First-principles data

Task: estimate the ωB97M-V//r2SCAN+rVV10 result for the reaction O-H* + LaCp3 → O-La(C5H5)2* + CpH (LaCp3 = tris(cyclopentadienyl)lanthanum) on a-HfO₂ with an OH site density of 6.7 sites/nm² (1.19 nm² of surface per supercell) (remark: r2SCAN+rVV10 missed its lab check on barriers; one patch of a glass that a learned potential made).
Answer: activation energy Ea referenced to the adsorbed state 0.62 eV and apparent activation energy relative to the separated reactants -1.13 eV

Q: What does transition-state theory on optB88-vdW//r2SCAN+rVV10 give for dicarbonyl(cyclopentadienyl)(ethyl)ruthenium adsorbed on a full inhibitor layer of bis(dimethylamino)dimethylsilane (bound by SiMe2(NMe2)2 + H* → SiC4H12N* + C2H7N; 2.1 per nm²), less one molecule per cell, on a-SiO₂ with an OH site density of 4.1 sites/nm² (1.45 nm² of surface per supercell) (remark: not checked against measurements; one patch of a glass that a learned potential made; the reference layer relaxed to a lower form; the slab has a lower form; with estimated vibrations)?
A: The activation energy of non-dissociative desorption at 250 °C (Arrhenius) is 0.91 eV, the log10(k_des/s⁻¹) for molecular desorption at 150 °C is 7.1, the log10(k_des/s⁻¹) for molecular desorption at 250 °C is 9.2 and the log10(k_des/s⁻¹) for molecular desorption at 350 °C is 10.6.

Task: estimate the r2SCAN+rVV10 result for H2 adsorbed on a full inhibitor layer of pivalic acid (bound by tBuCOOH → C5H9O2* + ½ H2; 3.9 per nm²) on bare TiN(100) (1.78 nm² cell) (remark: the reference surface relaxed to a lower form).
Answer: closest H···Ti contact, H of the molecule to Ti of the surface 2.16 Å and net Bader charge on the adsorbed molecule 0.00 e

Q: What does r2SCAN+rVV10 give for the reaction W-[C4H11Si]* + HfCl4 → W-HfCl3* + [C4H11Si]Cl at a full inhibitor layer of butylsilane (bound by SiH3(nBu) → SiC4H11* + ½ H2; 4.7 per nm²) on pristine W(110) (1.48 nm² of surface per supercell) (remark: not checked against measurements; from a constrained structure, not a true saddle)?
A: The apparent activation energy relative to the separated reactants is 2.72 eV and the activation energy Ea referenced to the adsorbed state is 3.08 eV.